## YVO4 (space group I41/amd), -2% biaxial strain in the (100) plane
PET-OMat-S (machine-learned potential) results
strain energy: 10.87 meV/atom
mean in-plane normal stress in the tension-positive convention: -6.633 GPa

## Ni<sub>3</sub>In<sub>4</sub>Sn (space group P4mm), +2.25% uniaxial strain along [110]
DFT-PBEsol results
strain energy: 2.580 meV/atom
σ (uniaxial, tension positive): 2.140 GPa